Computed values

crystal & case & theory & remark & result \\
\hline
Mo-for-Si substitution at the CSL interface of tetragonal WSi$_2$(110) and TiN(111) (Ti-terminated) & one solute atom per 0.71 nm², matched at 4:9 surface cells, rotated by 0.2°, TiN strained by 1.2% and 0.4% & DFT-r2SCAN & not checked against measurements; an idealized interface, with no sites tried inside the TiN; the conductor would break within itself first & free-surface segregation energy from a substitutional site in bulk WSi2 (negative if bound) (solute on the WSi2 fracture surface) -3.49 eV \\
Cu substituting for Si at the coincidence interface of tetragonal WSi$_2$(110) with Si-terminated 3C-SiC(111) & one solute atom per 0.71 nm², matched at 4:9 surface cells, rotated by 0.2°, SiC strained by -1.7% and -2.5% & DFT-r2SCAN & not checked against measurements; an idealized interface, with no sites tried inside the SiC; includes a transfer of charge that parted faces wouldn't have & free-surface segregation energy from a substitutional site in bulk WSi2 (negative if bound) (solute on the SiC fracture surface) 0.64 eV \\